{"formula": "Y in place of Zr paired with a vacancy of O at the 180° domain wall on (010) in polar orthorhombic (Pca21) ZrO2", "case": "with the tetragonal pattern kept and the polar layers in register, charge +1, defect at (0, 0, 0) and (-0.25, -0.25, -0.25) of the non-polar parent's cell, 3-fold O site, one defect per 54 Å² of wall", "xc": "r²SCAN+rVV10", "shortest Y bond length at the most stable site at the domain wall [Å]": 2.20, "Bader charge of Y at its most stable site at the domain wall [e]": 2.24, "shortest bond length of Y in the energetically favored domain [Å]": 2.12, "Bader charge on Y in the energetically favoured domain [e]": 2.22}